Computed values

- gas-phase dissociation SeMe(SiH3) → Se(SiH3) + CH3: CCSD(T)//ωB97X-D3(BJ) (remark: not checked against measurements) bond dissociation energy at 0 K 2.63 eV
- gas-phase dissociative ionization e⁻ + AlH(OtBu) → Al(OtBu)⁺ + H + 2 e⁻: B2GP-PLYP-D3(BJ)//ωB97X-D3(BJ) (remark: not checked against measurements) thermochemical threshold energy at 0 K 9.78 eV
- strontium–mercury neutral-atom pair in isolation, different orbitals for different spins, lowest state found: scalar-relativistic r²SCAN net number of unpaired spins (0.8 Å apart) 2, net number of unpaired spins (0.9 Å apart) 2, net number of unpaired spins (1 Å apart) 2, net number of unpaired spins (1.1 Å apart) 2, net number of unpaired spins (1.2 Å apart) 2, net number of unpaired spins (1.3 Å apart) 2
- amorphous HfO2 film on amorphous InGa3Zn2O8, O atom (bonded to 2 Ga at 1.86 to 1.95 Å and 1 Zn at 2.02 Å; 6.8 Å into the amorphous InGa3Zn2O8 from the interface) in a stack: HSE06 ΔSCF (remark: atoms' shifts narrowly missed their lab check; one small model of the interface) core-level O 1s binding-energy shift (relative to the mean line inside the amorphous InGa3Zn2O8) -0.21 eV